At the DFT (PBE) level, a (11-20)-oriented surface of w-BN (thickness t = 6.4 Å) shows an ionisation energy of 6.48 eV.

At the DFT (PBEsol) level, a sheet of Na2ReBr6 shows an ionisation energy of 6.21 eV.

According to DFT (LDA), a (001)-oriented surface of ordered Ge₀.₈Si₀.₂ (#12) (d_slab = 16.5 Å, hydrogen termination) has an ionisation energy of 4.64 eV.

At the r2SCAN+D3(BJ) level, a 2D form of ordered WS₀.₅SeTe₀.₅ (#8) (1-layer) (remark: doubtful) shows an ionisation energy of 4.91 eV.

At the DFT (PBEsol) level, a (11-20)-oriented surface of CdZnNCl (#160) (thickness t = 6.9 Å) shows an ionisation energy of 5.12 eV.

According to r2SCAN+rVV10, a sheet of VCl3 (R-3) (2 layers) has an ionisation energy of 6.55 eV.

According to HSEsol, a (100)-oriented surface of BaZnOS (#63) (thickness t = 9.8 Å) has an ionisation energy of 5.33 eV.

At the DFT (PBE) level, a (100)-oriented surface of Zn₃O₂S (#44) (thickness t = 5.2 Å) shows an ionisation energy of 5.99 eV.

At the DFT (PBEsol) level, a (100)-oriented surface of ZrO₂ (#137) (thickness t = 5.4 Å) shows an ionisation energy of 4.76 eV.

According to DFT (PBEsol), a (100)-oriented surface of SnSi₅ (#119) (d_slab = 5.9 Å, hydrogen termination) has an ionisation energy of 4.55 eV.

According to DFT (PBE), a (010)-oriented surface of ordered Sc₀.₆Al₀.₄N (#71) (thickness t = 4.4 Å) has an ionisation energy of 3.77 eV.

According to DFT (PBE), a 2D form of Sb₂SeTe₂ (remark: doubtful) has an ionisation energy of 5.25 eV.